compound, space group, functional, net magnetization [μB per atom]
NaV3O7, Pmmn, r2SCAN+U, 0.00
Ba4LaO5, I4, r2SCAN+rVV10, 0.00